Computed values

| Compound | System | Functional | Remark | Result |
|---|---|---|---|---|
| clean Ir(111) | reaction Ti(NMe2)4 → Ti(NMe2)3* + NMe2* (dissociative adsorption), 1.02 nm² cell | RPBE//r²SCAN+rVV10 | r2SCAN+rVV10 missed its lab check on barriers; crowded by its periodic images; the saddle may be that of another motion | activation barrier (from the adsorbed state) 0.22 eV; transition-state energy (relative to the separated reactants) 0.93 eV; reverse barrier 0.44 eV; overall barrier (largest rise from any state to a later one) 0.93 eV |
| amorphous SiO2 surface bearing 4.1 OH per square nanometer | etch step (*O)2SiF2 + HCl(g) + NH3(g) → (*O)SiClF2 + *OH + NH3(g) (HCl breaking the Si-O back bond, with NH3 as the proton's relay; once the site has reacted with 1 HF), at the Si that starts bonded to F at 1.57, F at 1.58, O at 1.60 and O at 1.61 Å, whose 1.61 Å bond breaks, 1.45 nm² cell | HSE06-D3(BJ)//r²SCAN+rVV10 | r2SCAN+rVV10 missed its lab check on barriers; a higher saddle may lie on the way; a proton is already shared or passed in the adsorbed state; one patch of a glass that a learned potential made; one site of one small amorphous model; the saddle covers only a later part of the step; the surface is metastable, as it has a lower form | activation barrier (from the adsorbed state) 1.42 eV; overall barrier (largest rise from any state to a later one, desorption included) 1.99 eV |
| 2×2 adatom structure of clean Ge(111) | reaction H2O(g) → OH* + H* (dissociative adsorption; OH goes to the Ge adatom and H to the Ge rest atom) at an adatom and the nearest rest atom (bare Ge and bare Ge), 1.66 nm² cell | HSE06-D3(BJ)//r²SCAN+rVV10 | r2SCAN+rVV10 missed its lab check on barriers | activation barrier (from the adsorbed state) 0.75 eV; transition-state energy (relative to the separated reactants) 0.47 eV; reverse barrier 1.22 eV |
| bare Ta(110) | reaction BCl3 → BCl2* + Cl* (dissociative adsorption), 1.23 nm² cell | rev-vdW-DF2//r²SCAN+rVV10 | r2SCAN+rVV10 missed its lab check on barriers | activation barrier (from the adsorbed state) 0.08 eV; transition-state energy (relative to the separated reactants) -2.10 eV; reverse barrier 1.27 eV |
| β-Si3N4(0001) surface with 6.0 NH2/nm² and 6.0 NH/nm² | reaction N-H* + Ge(OEt)4 → N-Ge(OEt)3* + EtOH (first ligand exchange), 1.50 nm² cell | HSE06-D3(BJ)//r²SCAN+rVV10 with a ωB97M-V cluster correction | r2SCAN+rVV10 missed its lab check on barriers | activation barrier (from the adsorbed state) 0.69 eV; transition-state energy (relative to the separated reactants) -0.21 eV; reverse barrier (from the adsorbed products) 0.70 eV; overall barrier (largest rise from any state to a later one, desorption included) 0.69 eV |
| hydrogen-passivated Si0.5Ge0.5(100)-2×1 surface with a single H bonded to every dimer atom | etch step (*Ge)2(*SiH)Ge• + CH3F(g) → (*Ge)2(*SiH)GeF + CH3(g) (the dangling bond taking F from CH3F), 1.22 nm² cell | HSE06-D3(BJ)//r²SCAN+rVV10 with a CCSD(T) cluster correction | this method missed its lab check on barriers; one random arrangement of the alloy; semilocal DFT tends to lower or remove radicals' barriers | activation barrier (from the adsorbed state) 1.46 eV; transition-state energy (relative to the separated reactants) 1.26 eV; reverse barrier (from the adsorbed products) 1.38 eV; overall barrier (largest rise from any state to a later one, desorption included) 1.46 eV |
| five-coordinate site of α-AlF3(01-12) | ligand transfer F* + TiCl4 → Cl* + TiFCl3, which hands Cl to a top Al atom (originally bonded to 5 F; already with 1 Cl in place of as many F), 1.92 nm² cell | RPBE//r²SCAN+rVV10 | r2SCAN+rVV10 missed its lab check on barriers; no saddle was found; other bonds change too; the barrier may be largely the molecule's release from another site; the ligand ends on another atom | activation barrier (from the adsorbed state) 0.10 eV |
| clean InAs(110) surface | etch step CF3I(g) → CF3 (on 1 In) + I (on 1 As) (CF3I breaking its C-I bond), 1.57 nm² cell | rev-vdW-DF2//r²SCAN+rVV10 | not checked against measurements | activation barrier (from the adsorbed state) 0.83 eV; transition-state energy (relative to the separated reactants) 0.29 eV; reverse barrier 0.88 eV |
| clean (11-20) face of InN | reaction Sc (adatom) + In (top layer) → Sc (top layer) + In (adatom) (an adatom's exchange into the top layer), 1.40 nm² cell | rev-vdW-DF2//r²SCAN+rVV10 | not checked against measurements | activation barrier (largest rise from a minimum to a saddle) 0.03 eV |
| hydroxylated Y2O3 (bixbyite) (111), 3.1 bridging OH/nm^2 | reaction O-Y(C5H5)2* + H2O → O-Y(C5H5)(OH)* + CpH (co-reactant's ligand exchange; following O-H* + YCp3 → O-Y(C5H5)2* + CpH; the grafted Y is bonded to one O and one OH of the surface), 1.94 nm² cell | r²SCAN+rVV10 | this method missed its lab check on barriers; the barrier may be largely the molecule's release from another site | activation barrier (from the adsorbed state) 1.19 eV; transition-state energy (relative to the separated reactants) 0.06 eV; reverse barrier (from the adsorbed products) 0.46 eV; overall barrier (largest rise from any state to a later one, desorption included) 1.32 eV |
| amorphous SiOCN with 11% H (modelled as Si40O40N18C10H14) | reaction Si-N + CH3OH → Si-OCH3 + H-N of one molecule with one Si-N bond, at the bond with the lowest transition state found | PBE0-D3(BJ) on r²SCAN+rVV10 geometries | barely checked against measurements; the glass is a bond-switching model; probably about 0.2 eV too low, to judge by coupled cluster on molecules; the attacked bond doesn't fully break | activation barrier (from the molecule's lowest state beside the bond) 0.90 eV |
| hydroxylated α-Al2O3(0001) slab carrying 15.3 bridging OH groups per square nanometre | reaction O-H* + AlH3(NMe3) → O-AlH2(NMe3)* + H2 (first ligand exchange), 1.37 nm² cell | rev-vdW-DF2//r²SCAN+rVV10 | r2SCAN+rVV10 missed its lab check on barriers; a higher saddle may lie on the way | activation barrier (from the adsorbed state) 0.66 eV; transition-state energy (relative to the separated reactants) -0.43 eV; reverse barrier (from the adsorbed products) 1.17 eV |
| pristine GaP(110) | etch step *PH2 + *PH → *P + PH3(g) (PH3 forming from PH2 and a neighbouring PH; once the site has reacted with 3 HBr), 1.25 nm² cell | rev-vdW-DF2//r²SCAN+rVV10 | not checked against measurements; the initial surface may have a lower form | activation barrier 1.86 eV |
| fluorinated wz-ZnO(10-10), 11.9 F nm⁻² | ligand transfer F* + CH3COOH → CH3COO* + HF, which hands CH3COO to a top Zn atom (originally bonded to 4 F and 1 O), 1.34 nm² cell | rev-vdW-DF2//r²SCAN+rVV10 | r2SCAN+rVV10 missed its lab check on barriers; a lower path may exist; the surface is metastable, as it has a lower form | activation barrier (from the adsorbed state) 0.53 eV; transition-state energy (relative to the separated reactants) -0.49 eV; reverse barrier (from the adsorbed products) 0.12 eV; overall barrier (largest rise from any state to a later one, desorption included) 0.84 eV |
| bare monoclinic ZrO2(-111) | ligand transfer O* + TiF4 → O-TiF3* + F*, which hands F to a top Zr atom (originally bonded to 6 O), 1.33 nm² cell | RPBE//r²SCAN+rVV10 | not checked against measurements | activation barrier (from the adsorbed state) 0.10 eV; transition-state energy (relative to the separated reactants) -0.77 eV; reverse barrier 0.15 eV; overall barrier (largest rise from any state to a later one) 0.10 eV |
| (2×1)-reconstructed Si(100) surface with each dimer atom capped by a single Br | etch step (*Si)2(*SiBr)SiBr + H2O(g) + H2O(g) → (*Si)2(*SiBr)Si(OH) + HBr(g) + H2O(g) (H2O replacing Br, with a second H2O as the proton's relay), 1.18 nm² cell | HSE06-D3(BJ)//r²SCAN+rVV10 | r2SCAN+rVV10 missed its lab check on barriers | activation barrier (from the adsorbed state) 0.69 eV; transition-state energy (relative to the separated reactants) 0.12 eV; reverse barrier (from the adsorbed products) 0.57 eV; overall barrier (largest rise from any state to a later one, desorption included) 0.88 eV |
| ZnSnO3 glass | reaction Sn-O + H2O → Sn-OH + H-O of one molecule with one Sn-O bond, at one 2.02 Å bond picked for a low transition state, with the attacked Sn bonded to 5 O, and the leaving O to 1 Zn and 2 Sn at angles of 117° and 141° to the bond | rev-vdW-DF2 on r²SCAN+rVV10 geometries | barely checked against measurements; a learned potential made the glass; other bonds change too; probably about 0.2 eV too low, to judge by coupled cluster on molecules; the search is unsure in glasses with a metal; includes the molecule's move from another atom, where it may react more easily | activation barrier (from the molecule's lowest state beside the bond) 0.46 eV |
| hydroxylated hexagonal La2O3(0001) surface with 10.0 OH/nm² | reaction O-Zr(NMe2)3* + H2O → O-Zr(NMe2)2(OH)* + HNMe2 (co-reactant's ligand exchange; following O-H* + Zr(NMe2)4 → O-Zr(NMe2)3* + HNMe2; the grafted Zr is bonded to one O and two OH of the surface), 1.20 nm² cell | r²SCAN+rVV10 | this method missed its lab check on barriers; a higher saddle may lie on the way; the saddle covers only a later part of the step | activation barrier (from the start of the path) 0.46 eV; transition-state energy (relative to the separated reactants) -0.87 eV; overall barrier (largest rise from any state to a later one, desorption included) 0.67 eV |
| β-ZrF4(100) slab with one ZrF4 unit added | ligand transfer F* + B(CH3)3 → CH3* + BF(CH3)2, which hands CH3 to the added Zr atom (originally bonded to 6 F), 1.54 nm² cell | rev-vdW-DF2//r²SCAN+rVV10 | r2SCAN+rVV10 missed its lab check on barriers; a lower path may exist | activation barrier (from the adsorbed state) 0.59 eV; transition-state energy (relative to the separated reactants) 0.38 eV; reverse barrier (from the adsorbed products) 0.04 eV; overall barrier (largest rise from any state to a later one, desorption included) 1.08 eV |
| Hf2Si2O5N2 glass | reaction Hf-O + H2 → Hf-H + H-O of one molecule with one Hf-O bond, at the bond with the lowest transition state found | PBE0-D3(BJ) on r²SCAN+rVV10 geometries | barely checked against measurements; a learned potential made the glass; probably about 0.2 eV too low, to judge by coupled cluster on molecules; the search is unsure in glasses with a metal; the attacked bond doesn't fully break; a higher saddle may lie on the way | activation barrier (from the molecule's lowest state beside the bond) 0.93 eV |
| otherwise H-covered 2×1 surface of 3C-SiC(001) | reaction B(CH3)3(g) → B(CH3)2* + CH3* (dissociative adsorption) at the two atoms of one dimer (bare Si and bare Si), 1.52 nm² cell | RPBE//r²SCAN+rVV10 | r2SCAN+rVV10 missed its lab check on barriers; a lower path may exist | activation barrier (from the adsorbed state) 0.09 eV; transition-state energy (relative to the separated reactants) 0.50 eV; reverse barrier (from an intermediate) 1.89 eV; overall barrier (largest rise from any state to a later one) 0.50 eV |
| HfF4(100) | ligand transfer F* + SiBr4 → Br* + SiFBr3, which hands Br to a top Hf atom (originally bonded to 6 F), 1.52 nm² cell | r²SCAN+rVV10 | this method missed its lab check on barriers | activation barrier (from the adsorbed state) 0.79 eV; transition-state energy (relative to the separated reactants) 0.17 eV; reverse barrier (from the adsorbed products) 0.93 eV |
| otherwise clean GaAs(001)-c(4×4)α | reaction AsH3(g) + Cl* → AsH2* + HCl(g) (exchange with a surface group; the molecule's H atom bonds to the surface group's Cl atom, and the rest of the molecule stays on the surface) at a surface Ga atom, a neighbouring As bears H, the dimer is the middle one of its block, 1.28 nm² cell | HSE06-D3(BJ)//r²SCAN+rVV10 | not checked against measurements; a lower path may exist; the barrier may be largely the molecule's release from another site | activation barrier (from the adsorbed state) 1.58 eV; transition-state energy (relative to the separated reactants) 0.75 eV; reverse barrier (from the adsorbed products) 0.26 eV |